At the transition-state theory on r²SCAN+rVV10 (no better than guessing on published processes) level, the initial uptake of tris(acetylacetonato)rhodium with no inhibitor on bare Ru(0001) against amorphous Si3N4 having 4.3 NH2 and 4.3 NH sites per nm² (p_precursor = 10 Pa) (remark: this method missed its lab check on sticking probabilities; first steps on ideal surfaces, not a film's selectivity; one patch of a glass that a learned potential made; the slab has a lower form; this approach missed its lab check on selectivity; uptake on Ru(0001) may be too high; uptake on Si3N4 may be too low) shows a log10 of the uptake rate on Ru(0001) over that on Si3N4 (150 °C) of 15.3, a log10 of the uptake rate on Ru(0001) over that on Si3N4 (250 °C) of 13.4 and a log10 of the uptake rate on Ru(0001) over that on Si3N4 (350 °C) of 12.3.
According to r²SCAN+rVV10, tetrakis(dimethylamido)hafnium adsorbed on a full inhibitor layer of aniline (bound by aniline → C6H6N* + H*; 3.6 per nm²), less one molecule per cell, on bare CoSi2(111), ending in a Si-Co-Si trilayer (1.10 nm² cell) (remark: not checked against measurements) has a molecular adsorption energy (negative if bound) of -0.96 eV.
At the rev-vdW-DF2//r²SCAN+rVV10 level, the reaction [C6H5O3P]H* + MoCl5 → [C6H5O3P]MoCl4* + HCl at a full inhibitor layer of phenylphosphonic acid (bound by PhPO3H2 → PC6H6O3* + ½ H2; 2.0 per nm²) on clean (110) facet of W (slab cell with a surface area of 1.48 nm²) (remark: not checked against measurements; the adsorbed precursor is ionized, so this holds only at about one per cell) shows an activation barrier (from the adsorbed state) of 0.64 eV.
According to r²SCAN+rVV10, the reaction Hf(NEtMe)4 → C12H31HfN4* + H* (by C-H scission, on the surface's metal atoms; Hf(NEtMe)4 = tetrakis(ethylmethylamido)hafnium) on O-precovered Mo(110) (θ = 0.5 ML, threefold hollows, 2×1 structure) (slab cell with a surface area of 1.12 nm²) (remark: not checked against measurements; other bonds change too) has a reaction energy (from the separated reactants to the adsorbed products) of -2.83 eV.
At the r²SCAN+rVV10 level, the reaction C6H15Si* + H2 → C6H16Si + H* at a full inhibitor layer of butyl(dimethylamino)dimethylsilane (bound by SiMe2(nBu)(NMe2) + H* → SiC6H15* + C2H7N; 2.7 per nm²) on amorphous Al2O3 with 7.2 OH/nm² (slab cell with a surface area of 1.11 nm²) (remark: this method missed its lab check on layers' densities and losses; one patch of a glass that a learned potential made; the slab has a lower form) shows an activation barrier (from the adsorbed state) of 2.33 eV, a transition-state energy (relative to the separated reactants) of 2.24 eV, a reaction energy (from the separated reactants to the adsorbed products) of 1.01 eV, a reaction energy (from the separated reactants to the separated products) of 1.66 eV and a desorption energy of the gaseous product of 0.65 eV.
At the transition-state theory on rev-vdW-DF2//r²SCAN+rVV10 level, the reaction SiH3(NSi2H6) → SiH2(NSi2H6)* + H* at a full inhibitor layer of butanethiol (bound by BuSH → C4H9S* + ½ H2; 5.6 per nm²), less one molecule per cell, on pristine TiN(100) (1.78 nm² supercell, gas pressure 10 Pa) (remark: not checked against measurements; its electronic state is in doubt; the reference layer relaxed to a lower form; with estimated vibrations) shows a Arrhenius activation energy of the reaction from the adsorbed state (250 °C) of 1.53 eV and a log10 of the rate constant of the reaction from the adsorbed state in s⁻¹ (250 °C) of -6.3.
According to optB88-vdW//r²SCAN+rVV10, the reaction Ru(EtCp)* + H2 → RuH(EtCp)* + H* (with that H on an atom that held the fragment) on Cu2O(100) with 5.6 bridging OH per nm² (a model of copper's native oxide), carrying the product of O-H* + Ru(EtCp)(NC4H4) → O-Ru(EtCp)* + pyrrole (slab cell with a surface area of 1.43 nm²) (remark: not checked against measurements; a lower path may exist; the precursor's own reaction is doubtful) has an activation barrier (from the adsorbed state) of 1.10 eV and a transition-state energy (relative to the separated reactants) of 0.97 eV.
At the rev-vdW-DF2//r²SCAN+rVV10 level, the reaction C4H7O* → C3H7* + CO* at a full inhibitor layer of butanal (bound by butanal → C4H7O* + ½ H2; 6.1 per nm²) on bare Co(0001) (1.47 nm² cell) (remark: r2SCAN+rVV10 missed its lab check on layers' densities and losses; the products may lie far above their lowest places) shows a reaction energy (to the adsorbed products) of 0.36 eV.
According to transition-state theory on rev-vdW-DF2//r²SCAN+rVV10, bis(ethylcyclopentadienyl)ruthenium adsorbed on a full inhibitor layer of 1,2-ethanedithiol (bound by ethanedithiol + NH2* → C2H5S2* + NH3; 3.4 per nm²) on amorphous Si3N4 with surface densities of 4.3 NH2 and 4.3 NH per nm² (slab cell with a surface area of 1.16 nm²) (remark: not checked against measurements; crowded by its periodic images; one patch of a glass that a learned potential made; the reference layer relaxed to a lower form; the slab has a lower form; with estimated vibrations) has a Arrhenius activation energy of molecular desorption (250 °C) of 0.59 eV, a log10 of the rate constant of molecular desorption in s⁻¹ (150 °C) of 11.2 and a log10 of the rate constant of molecular desorption in s⁻¹ (250 °C) of 12.6.
At the transition-state theory on r²SCAN+rVV10 level, the reaction [C4H9S]* + Al(iBu)3 → iBu* + [C4H9S]Al(iBu)2 (Al(iBu)3 = triisobutylaluminium) at a full inhibitor layer of butanethiol (bound by BuSH → C4H9S* + ½ H2; 5.7 per nm²), less one molecule per cell, on clean (0001) facet of Ru (1.57 nm² supercell, gas pressure 10 Pa) (remark: not checked against measurements; a higher saddle may lie on the way; an inhibitor lifts off the surface, over an unknown barrier; an unconfirmed saddle; with estimated vibrations) shows a log10 of the prefactor of the reaction from the adsorbed state in s⁻¹ (250 °C) of 13.0 and a log10 of the rate constant of the reaction from the adsorbed state in s⁻¹ (250 °C) of -5.6.
According to transition-state theory on r²SCAN+rVV10, trihydrido(trimethylamine)aluminium adsorbed on a full inhibitor layer of (dimethylamino)trimethylsilane (bound by SiMe3(NMe2) + H* → SiC3H9* + C2H7N; 2.8 per nm²), less one molecule per cell, on amorphous SiO2 with 4.1 OH/nm² (slab cell with a surface area of 1.45 nm²) (remark: not checked against measurements; one patch of a glass that a learned potential made; the slab has a lower form; with estimated vibrations) has a Arrhenius activation energy of molecular desorption (250 °C) of 0.51 eV, a log10 of the prefactor of molecular desorption in s⁻¹ (250 °C) of 16.4, a log10 of the rate constant of molecular desorption in s⁻¹ (150 °C) of 10.3, a log10 of the rate constant of molecular desorption in s⁻¹ (250 °C) of 11.5 and a log10 of the rate constant of molecular desorption in s⁻¹ (350 °C) of 12.2.
According to r²SCAN+rVV10, tricarbonyl(trimethylenemethane)ruthenium adsorbed on a full inhibitor layer of acetylacetone (enol) (bound by Hacac + OH* → C5H7O2* + H2O; 2.5 per nm²) on model ruthenium native oxide, disordered RuO2 on Ru(0001), OH density 3.8 per nm² (slab cell with a surface area of 1.57 nm²) (remark: not checked against measurements; one patch of a glass that a learned potential made) has a molecular adsorption energy (negative if bound) of -0.99 eV.